crystal & symmetry & case & functional & single-crystal elastic constant C33 [GPa] & single-crystal elastic constant C44 [GPa] & Voigt-Reuss-Hill Poisson ratio ν_VRH & longitudinal sound speed in the polycrystalline material [km/s] & shear sound speed (polycrystalline) [km/s] & Θ_D (elastic) [K] \\
\hline
RbAgSiCl6 & P312 & - & r²SCAN & 16.16 & 7.40 & 0.367 & 2.903 & 1.329 & 144.4 \\
La2RhCd4Ge2 & I4/mmm & - & GGA-PBEsol & 110.0 & 32.51 & 0.292 & 3.903 & 2.116 & 246.3 \\
Ru2PtNiAl4 & P4mm & on the lattice of Ru2CoNiAl4 & GGA-PBEsol & 402.5 & 131.9 & 0.301 & 6.597 & 3.522 & 506.1 \\
Lu2ScInN & P4/mmm & on the lattice of Y2ScInN & r²SCAN & 170.2 & 74.39 & 0.174 & 4.516 & 2.838 & 338.2 \\